DFT results

When orthorhombic SrPbTi₂O₆ (Pmm2) is calculated with DFT-PBEsol, the volume is 12.2 Å^3/atom.